Calculated properties

formula  case  theory  remark  Mo 3d5/2 binding energy (referenced to the Fermi level, calibrated to one measured line) [eV]  XPS chemical shift of Mo 3d5/2 from the substrate component [eV]  Mo 3d5/2 CLS in the initial-state approximation, relative to the substrate peak [eV]  final-state component of the Mo 3d5/2 CLS (referenced to the substrate line) [eV]
bare Mo(110)  surface Mo atom (bonded to 10 Mo, and to O of the adsorbate; 0.1 Å above the adsorbate-free surface's top heavy atom; one of 3 alike) beside intact adsorbed Si(nPr)(OMe)3, coverage 0.65 per nm²  r²SCAN ΔSCF on r²SCAN+rVV10 geometries  its lab check passed, but had no case like this; at best metastable, as a reacted form is lower  227.80  -0.10  0.06  -0.16